Calculated properties

CoSi2 (Fm-3m), interstitial Li by optB86b-vdW on r²SCAN geometries (remark: not checked against measurements) → Li defect formation energy (reference: elemental bulk Li) -0.18 eV
cleavage of the FeCl(CO)3–Cl bond in gas-phase FeCl2(CO)3 by ωB97M-V//ωB97X-D3(BJ) (remark: not checked against measurements; far from the other functionals; a ground state's spin is unsure) → dissociation energy at 0 K 3.14 eV
borophosphosilicate glass (BPSG) with 3 B and 2 P atoms per 14 Si atoms (Si28B6P4O75 cell), reaction Si-O + H2O → Si-OH + H-O of one molecule with one Si-O bond, attack on Si bonded to 4 O, cleaving one typical 1.64 Å bond to O that bridges 2 Si at 128° by rev-vdW-DF2 on r²SCAN+rVV10 geometries (remark: not checked against measurements; the glass is a bond-switching model) → reactant complex energy with respect to the isolated molecule and the empty glass -0.46 eV
YRh3B2 (P6/mmm), r²SCAN geometry by LAK → ρ₀λ product along a (constant mean free path approximation) 29.8 ×10⁻¹⁶ Ω m², (ρ₀λ)_c, constant mean free path 5.76 ×10⁻¹⁶ Ω m², ρ×λ figure of merit (constant mean free path, from the isotropic average of the conductivity tensor) 12.5 ×10⁻¹⁶ Ω m²
the gas-phase abstraction Al(CH3)2Cl + H → Al(CH2)(CH3)Cl + H2 by CCSD(T)//ωB97X-D3(BJ) → reaction enthalpy ΔH_r (298 K) -23.8 kJ/mol
Al at the (10-12)[1-210] symmetric tilt grain boundary in hcp Ru, substituting for Ru 1.9 Å from the boundary plane, one solute atom per 0.69 nm² by r²SCAN (remark: this method missed its lab check) → solute segregation energy, referenced to a substitutional site in bulk Ru (negative values favour segregation) -0.22 eV
gas-phase abstraction Ir(MeCp)(chd) + CH3 → Ir(cyclo[CH2CHCHCHCHCH])(MeCp) + CH4, chd: 1,3-cyclohexadiene by ωB97X-D3(BJ) → distance between the C and H atoms of the reacting bond in the first reactant 1.11 Å, Mayer bond index for the C-H bond that reacts in the first reactant 0.93, Hirshfeld partial charge on the Ir atom of the first reactant 0.15 e, q_Hirshfeld(C) at the reaction site in the first reactant -0.08 e
Lu8Te (P-62m), r2SCAN structure by GGA-PBEsol → average carrier speed at the Fermi level 2.99 ×10⁵ m/s
non-crystalline In–Ga–Zn oxide with [In]:[Ga]:[Zn] = 3:2:1, O atom (bonded to 2 Ga and 1 Zn; 3.29 Å from the defect) at interstitial H (charge -1; as a hydroxyl; nearest metals Zn at 2.6 Å, Ga at 2.6 Å, In at 2.8 Å, Ga at 2.9 Å and Zn at 3.3 Å) by LAK on r²SCAN geometries (remark: such values missed their lab check; a learned potential made the glass; metals trap two of the electrons, and in HSE06 such forms are almost never as stable as charge +1; includes a lasting rearrangement of the glass) → NQCC C_Q for ¹⁷O -4.02 MHz
SiMe2(NMe2)2 adsorbed on bare bixbyite Y2O3(111), coverage 0.52 per nm², intact by r²SCAN+rVV10 → surface distortion energy 0.14 eV, molecular deformation energy on adsorption 0.55 eV, adsorbate-surface interaction energy relative to the deformed fragments -2.30 eV, E_c^nl contribution to E_ads -0.69 eV
Si-doped tetragonal Hf0.5Zr0.5O2 (P42/nmc) with 6.25% of the cation sites substituted, lattice-matched to the polar phase's (111) plane under -1% biaxial strain, own minimum-energy orientation, cation disorder from a single Hf15Zr15Si2O64 SQS by r²SCAN+rVV10 (remark: the tetragonal cell is distorted, and is tetragonal only on average) → density 7.957 g/cc, effective frequency of the polar lattice vibrations 215 cm⁻¹
subsurface N interstitial at the Al-terminated θ-CuAl2(001) surface, 1.4 N nm⁻², minimum-energy subsurface site no deeper than 2.15 Å by rev-vdW-DF2 (remark: this method missed its lab check on pure metals) → ΔE_abs for NH3(g) → N(abs) + 3/2 H2(g) (negative if exothermic) 0.13 eV, energy with respect to surface-adsorbed N 0.70 eV
interstitial H in amorphous In-Ga oxide (In:Ga = 1:5), 180-atom sample no. 4 by r²SCAN (remark: a learned potential made the glass; the activation energy is too high, to judge by measurements) → long-range diffusion barrier relative to the most stable site, q = +1 1.42 eV
monoclinic (P21/c) Hf0.5Zr0.5O2 with La on 6.25% of the cation sites, Si on 3.12% of the cation sites and compensating vacancies on 1.56% of the O sites, stress-free, one quasi-random Zr15Hf14La2SiO63 cell by LDA (remark: not checked against measurements) → average high-frequency dielectric constant ε_∞ 5.04
gaseous Co(acac)3, name: tris(acetylacetonato)cobalt by binary-encounter-Bethe (BEB) theory on Hartree-Fock orbitals with an ωB97M-V threshold (remark: not checked against measurements; Hartree-Fock's electronic state may differ from DFT's) → total cross section for ionization by electron impact at 8 eV 0.0312 Å², total cross section for ionization by electron impact at 10 eV 1.25 Å², total cross section for ionization by electron impact at 12 eV 2.48 Å², total cross section for ionization by electron impact at 15 eV 5.26 Å², total cross section for ionization by electron impact at 20 eV 13.5 Å², total cross section for ionization by electron impact at 30 eV 27.2 Å²
loss of Br from Al(N(CH3)2)Br* forming Al(N(CH3)2)* and Br* over Al3Ta(110) (Al-terminated) by RPBE//rev-vdW-DF2 (remark: this method puts whole depositions too far uphill) → reaction energy at infinite separation of the adsorbed species 0.67 eV
silyl-transfer reaction AlH(CH3)2 + Si2Cl6 → AlH(SiCl3)(CH3) + SiCl3CH3 in the gas phase by transition-state theory with Eckart tunneling on r²SCAN-D4//ωB97X-D3(BJ) (remark: not checked against measurements) → log10 rate constant (cm3 molecule-1 s-1, 100 °C, high-P limit) -29.0, log10 rate constant (cm3 molecule-1 s-1, 200 °C, high-P limit) -26.2, log10 rate constant (cm3 molecule-1 s-1, 300 °C, high-P limit) -24.3, log10 rate constant (cm3 molecule-1 s-1, 400 °C, high-P limit) -22.9
clean GaP(110) slab, surface Ga atom (bonded to 3 P; 0.6 Å below the surface's top heavy atom; one of 6 alike) by HSE06 ΔSCF on r²SCAN+rVV10 geometries (remark: its calibration, in a metal, may not carry over) → Ga 2p3/2 binding energy (referenced to the vacuum level, calibrated to one measured line) 1122.39 eV
Cu2O(100) with 5.6 bridging OH per nm² (a model of copper's native oxide), reaction pyridine → C5H4N* + H* (by C-H scission), 1.43 nm² cell, gas at 10 Pa by transition-state theory on rev-vdW-DF2//r²SCAN+rVV10 (remark: this method missed its lab check on sticking probabilities) → Arrhenius parameter E_a for the rate constant from the adsorbed state at 250 °C 1.50 eV, lg(k/s⁻¹) for the reaction starting from the adsorbed state, 250 °C -1.7, log10 of the reverse rate constant in s⁻¹ at 250 °C 1.4, lg(r_f / s⁻¹) per site, reverse reaction excluded, T = 250 °C -8.2
non-crystalline In–Ga–Zn oxide with [In]:[Ga]:[Zn] = 1:2:1, hydroxyl's O at interstitial H (charge +1) by r²SCAN ΔSCF (remark: a learned potential made the glass; without the cell's charged background, about 0.2 eV higher per unit of positive charge; some sites include a lasting rearrangement of the glass) → average O 1s chemical shift from the mean oxygen binding energy in the defect-free film (15 sites) 1.35 eV, shift in O 1s core-electron binding energy (ΔCEBE) from the O average of the film without defects, minimum of 15 sites 0.75 eV, O 1s core-level shift (CLS) from the mean O 1s BE of the defect-free film, maximum across 15 sites 2.34 eV
amorphous SiO2 with 4.1 OH per nm², reaction O-H* + Mo(NMe2)4 → O-Mo(NMe2)3* + HNMe2 (Mo(NMe2)4 = tetrakis(dimethylamido)molybdenum) at a full inhibitor layer of (dimethylamino)trimethylsilane (bound by SiMe3(NMe2) + H* → SiC3H9* + C2H7N; 2.8 per nm²), less one molecule per cell,, 1.45 nm² cell, gas at 10 Pa by transition-state theory on rev-vdW-DF2//r²SCAN+rVV10 (remark: not checked against measurements; from a constrained structure, not a true saddle; its electronic state is in doubt; one patch of a glass that a learned potential made; the slab has a lower form; with estimated vibrations) → log10(r_net / s⁻¹) per site at 150 °C, competing reactions neglected -11.5, log10(r_net / s⁻¹) per site at 250 °C, competing reactions neglected -10.3, log10(r_net / s⁻¹) per site at 350 °C, competing reactions neglected -9.4
substitutional Sn atom in the top layer of Nb(110) by RPBE on rescaled rev-vdW-DF2 geometries (remark: the same calculation in rev-vdW-DF2 missed its lab check on pure metals) → energy to substitute tin for niobium, with solid α-tin and solid niobium as reservoirs -1.53 eV, E_seg (vs. equivalent site 4.6 Å deep, negative when this site is preferred) -0.97 eV
wurtzite GaN co-doped with Ca (8.33% of cation sites) and Zr (8.33% of cation sites), zero pressure, one Ga40Ca4Zr4N48 SQS by LDA (remark: not checked against measurements) → kt² 4.1 %
β-silicon nitride, H_i–O_i complex, spin magnetic moments of 1 and 0 μB in charge states -2 and -3, respectively, metastable in charge state -2 by HSE (remark: one charge is never the lowest (negative U); the pair isn't bound at some charges) → configuration coordinate displacement ΔQ for the -2/-3 transition 1.71 amu^½ Å, largest single-atom relaxation between charge states -2 and -3 0.35 Å